Calculated properties

[r2SCAN meta-GGA] V_O with 2 added H near the a-HfO2/a-InGaZnO4 interface, distance from interface 2 into the amorphous InGaZnO4: 2.0 Å (remark: one site in one model; shallow levels aren't counted; the passivant doesn't stay bonded at the defect): charge state stable throughout the band gap of amorphous InGaZnO4 = 4 e
[r2SCAN meta-GGA] near-interface C_O in a-SiO2/a-InGaZnO4 (model 2), distance from interface 1 into the amorphous InGaZnO4: 6.6 Å (remark: one site in one model; shallow levels aren't counted; includes a wider rearrangement of the stack): charge state stable throughout the band gap of amorphous InGaZnO4 = 6 e